ωB97X-D3(BJ) predicts that the reactant complex of the gas-phase reaction MoH2Cp2 + Si(CH3)(OSiH3)3 → MoH2(CH3)Cp + Si(OSiH3)3(cyclo[CHCHCHCHCH]) (singlet; second reactant: a molecular model of a methyl; surface modeled: a low-k organosilicate) has a r(Si–C) for the bond made in the reaction of 4.27 angstrom and a MBO of the Si–C bond that forms in the reaction of 0.00.
ωB97X-D3(BJ) predicts that the SiH(CH$_{3}$)(NH$_{2}$)$_{2}$ + NH$_{3}$ → SiH(NH$_{2}$)$_{3}$ + CH$_{4}$ protolysis transition state in the gas phase (reaction path with 2S+1 = 1) has a length of the Si-C bond being cleaved of 2.36 angstrom, a Mayer bond order (MBO) of the Si–C bond being broken of 0.51, a length of the H-N bond being cleaved of 1.20 angstrom, a Mayer bond order (MBO) of the H–N bond being broken of 0.54, a Si-N distance (forming bond) of 1.87 angstrom and a forming-bond Si-N Mayer BO of 0.71.